{"formula": "aqueous [Au(C3H4N2)(H2O)]⁺", "case": "linear, singlet, ligand bound by 1 ring N, protonated at ring N; ligand, in any protonation state: imidazole", "xc": "B3LYP-D4/C-PCM with no outer waters", "distance from the Au center to the ligand's coordinated ring nitrogen [Å]": 2.007, "Au–O(water) bond distance [Å]": 2.089}
{"formula": "[Au(C2H3N3)(OH)(H2O)2]²⁺ in aqueous solution", "case": "square planar, singlet, ligand bound by 1 ring N, protonated at ring N; ligand, in any protonation state: 1,2,4-triazole", "xc": "B3LYP-D4/C-PCM with no outer waters", "distance from the Au center to the ligand's coordinated ring nitrogen [Å]": 1.986, "bond distance between gold and the hydroxyl oxygen [Å]": 1.947, "min. Au–water bond length [Å]": 2.048, "greatest gold–oxygen bond length to an aqua ligand [Å]": 2.075}